Calculated properties

Ho2Cr2C3 in C2/m; r2SCAN meta-GGA; cell volume per atom: 13.2 Å³ per atom
ErOsGa3 in Pm-3m; r2SCAN meta-GGA; formation energy from the elements: -0.55 eV/atom
Cu2ZnSiTe2S2 in C2, (11-1) surface; r2SCAN meta-GGA; specific surface energy: 0.31 J/m2
Sc2SiTe in R-3m; r2SCAN meta-GGA; modulus of rigidity (G): 44 GPa; elastic modulus (E): 110 GPa
LiYSe2 in R-3m; r2SCAN meta-GGA; calculated E_gap: 2.00 eV
Ag2InAlSe2S2 in C2; AMSET without the carriers' screening of phonons (r2SCAN's bands fitted to HSE06's, with spin-orbit coupling); Fröhlich scattering fraction for electrons in the impurity-free crystal at 900 K: 93 %; ratio of the maximum n-type power factor along the best axis to the worst-axis power factor at the same carrier concentration (AMSET, 900 K): 1.0; AMSET power factor at 900 K and optimal electron doping along the most favourable axis: 4.8 μW/(cm K²); AMSET n-type conductivity at 900 K for n = 10¹⁹ cm⁻³: 73 S/cm; μ_e (n = 10¹⁹ cm⁻³, 900 K, AMSET): 45 cm²/(V s)
B2 HfCo in Pm-3m, (210) surface plane; r2SCAN meta-GGA; specific surface energy: 2.52 J/m2
CaZr4N5 in I4/m; r2SCAN meta-GGA; formation energy from the elements: -1.86 eV/atom